Compound & Symmetry & Theory & Work function [eV] \\
\hline
rhombohedral ZnGa$_{7}$Te$_{8}$ (11-20) surface & R3m, rhombohedral & r2SCAN meta-GGA & 4.94 \\